r2SCAN meta-GGA predicts that the Σ13 coincidence site lattice (510)[001] symmetric tilt boundary in body-centred cubic Fe (remark: r2SCAN probably overstates its magnetism) has a shortest Fe-Fe distance of 2.35 Å.